1. clean (111)-oriented platinum surface, one impact of a neutral 6.8 eV Xe atom, incident at 30° from the normal, on a line that passes 0.53 Å from Pt at the top and 0.58 Å from Pt 2.3 Å below the top, slab at 0 K, depths below the host's highest atom, negative above it: r2SCAN molecular dynamics (remark: one trajectory, not a mean) distance from the projectile to its nearest atom (at 1.3 fs) 4.47 Å, distance from the projectile to its nearest atom (at 24 fs) 3.87 Å, distance from the projectile to its nearest atom (at 44.4 fs) 3.38 Å, distance from the projectile to its nearest atom (at 65 fs) 2.95 Å, distance from the projectile to its nearest atom (at 86.6 fs) 2.38 Å, distance from the projectile to its nearest atom (at 107.6 fs) 2.09 Å